Calculated properties

| crystal | space group | case | theory | remark | result |
|---|---|---|---|---|---|
| tetragonal Ru2Al3 | I4/mmm, #139 | Hf substitutional on Ru (HfRu) | RPBE on r2SCAN geometries | not checked against measurements | defect formation energy of dissolved Hf, chemical potentials fixed by bulk Hf and bulk Ru 1.40 eV |
| CCCH2CH2CH(O)CO(a) → CCCH2CH2CHO(a) + CO(a) on the iridium (100) surface | - | - | optB88-vdW//rev-vdW-DF2 | the same calculation in rev-vdW-DF2 missed its lab check | activation energy from the adsorbed reactant 0.55 eV |
| GaN:As (wurtzite, 4.17% of anion sites substituted) | - | stress-free, Ga48N46As2 cell | LDA | the same calculation in r2SCAN+rVV10 missed its lab check | ordinary component of the high-frequency dielectric tensor, E ⊥ c 6.01; ε∞,∥ 6.32 |
| (0001) surface of GaN, three quarters of its topmost gallium atoms capped by NH2 and the remainder by NH3, after exchanging 2.9 NH2 per square nanometer for chlorine | - | removal of one surface atom as GaCl3(g), 1.05 nm² cell | rev-vdW-DF2//r2SCAN+rVV10 | not checked against measurements; an upper bound; the polar slab has an unscreened field | minimum removal energy over the sites sampled, any ligands coming from the surface 7.05 eV |
| the aqueous cleavage of the Si-Si bond of SiF3-SiH2SiH3 (a cluster model of silicon) by OH⁻ | - | 3 further explicit waters, etchant at 1 mol/L, associative path | r2SCAN-D4/SMD//B3LYP-D4 | this method missed its lab check; the change with temperature is unreliable | log10 of the pseudo-first-order Eyring rate constant per bond in s⁻¹ at 80 °C and 1 mol/L etchant 4.0 |
| wurtzite ZnO alloyed with Be at 8.33% of the cation sites | - | (0001) film at +3% biaxial strain, one quasi-random Zn44Be4O48 cell, uniform polarization reversal through the layered hexagonal structure | PBEsol | the same calculation in r2SCAN+rVV10 missed its lab check; real films switch at far lower fields | theoretical intrinsic coercivity from the steepest slope of the polarization-reversal path, forward 18.4 MV/cm; theoretical intrinsic coercivity from the steepest slope of the polarization-reversal path, backward 18.3 MV/cm |
| the product complex of the gas-phase ligand exchange Pt(CH3)2(cod) + Al(C2H5)3 → Pt(C2H5)(CH3)(cod) + Al(C2H5)2(CH3) | - | singlet; cod: 1,5-cyclooctadiene | ωB97X-D3(BJ) | - | Al–C distance (bond formed in the reaction) 1.98 angstrom; Al-C MBO (bond formed on reaction) 1.12 |
| the reaction SiH3N(CH3)2* → SiH2N(CH3)2* + H* on Co/Si-terminated CoSi(100) precovered with 3.4 N(CH3)2 per nm² | - | 1.17 nm² cell | harmonic transition-state theory on optB88-vdW//rev-vdW-DF2 | the same calculation in rev-vdW-DF2 missed its lab check on clean surfaces' barriers; the layer rearranges into a higher form than its reference, and a lower one may exist; may be too fast, as any rise to the separated fragments isn't counted | log10 of the reactive sticking coefficient at 300 °C, neglecting site blocking by the layer 0.0 |